Simulation summary

Task: estimate the r2SCAN+rVV10 result for CsAgO (cesium silver oxide) [I4/mmm, tetragonal] (T/K = 300).
Answer: third- to second-order force ratio F3/F2 in percent at classical thermal displacements 25, percentage share of four-phonon interactions in the scattering of heat-conducting phonons 10 and Wigner coherence term as a percentage of total κL 9

Q: What does r2SCAN+rVV10 give for W3MoSe4S4 [P-6m2] (at 600 K)?
A: The third- to second-order force ratio F3/F2 in percent at classical thermal displacements is 17, the percentage share of four-phonon interactions in the scattering of heat-conducting phonons is 7 and the Wigner coherence term as a percentage of total κL is 0.00.

Task: estimate the r2SCAN result for La3 N1 O1 S2 [C2/m, monoclinic] (T/K = 300).
Answer: third- to second-order force ratio F3/F2 in percent at classical thermal displacements 15, percentage share of four-phonon interactions in the scattering of heat-conducting phonons 7 and Wigner coherence term as a percentage of total κL 4

Q: What does r2SCAN give for ordered Mg₀.₂₅Zn₀.₇₅CO₃ [R3̄, rhombohedral] (T/K = 600)?
A: The third- to second-order force ratio F3/F2 in percent at classical thermal displacements is 17, the percentage share of four-phonon interactions in the scattering of heat-conducting phonons is 16 and the Wigner coherence term as a percentage of total κL is 27.

Q: What does r2SCAN+rVV10 give for CsLiHgS2 [Cmme] (at 300 K)?
A: The third- to second-order force ratio F3/F2 in percent at classical thermal displacements is 25, the percentage share of four-phonon interactions in the scattering of heat-conducting phonons is 19 and the Wigner coherence term as a percentage of total κL is 9.

Task: estimate the r2SCAN+rVV10 result for Ag1 Se1 Te1 Y1 [P2₁, monoclinic] (T/K = 300).
Answer: third- to second-order force ratio F3/F2 in percent at classical thermal displacements 23, percentage share of four-phonon interactions in the scattering of heat-conducting phonons 15 and Wigner coherence term as a percentage of total κL 18

Task: estimate the r2SCAN result for zircon-type terbium orthophosphate (T/K = 600).
Answer: third- to second-order force ratio F3/F2 in percent at classical thermal displacements 18, percentage share of four-phonon interactions in the scattering of heat-conducting phonons 10 and Wigner coherence term as a percentage of total κL 5

Q: What does r2SCAN give for As1 Ba1 Ga1 O1 [P6₃mc, hexagonal] (T/K = 300)?
A: The third- to second-order force ratio F3/F2 in percent at classical thermal displacements is 20, the percentage share of four-phonon interactions in the scattering of heat-conducting phonons is 8 and the Wigner coherence term as a percentage of total κL is 1.